A Se<sub>P</sub> center (next to 4 Al) in InAl<sub>4</sub>P<sub>3</sub>As<sub>2</sub> (#8) (sublattice concentration 1/9) was studied in PBE, where its lattice constant a equals 6.989 Å, its lattice constant b equals 4.042 Å, its lattice constant c equals 16.57 Å, its mean distance from the doped site to its 4 nearest neighbours equals 2.585 Å and its change in volume per atom equals 1.089 %. Within PBE+D3(BJ), a (11-20) film of AlBN2 (about 7 Å thick) is found to have an ionization energy of 4.96 eV. Within PET-OMat-S (machine-learned potential), MnNiSeTe (#156) is found to have a volume of 18.8 Å³/atom. Within PBE, ScInN<sub>2</sub> (#156) (remark: doubtful) is found to have a hole mass (harmonic mean over directions) of 0.568 m_e.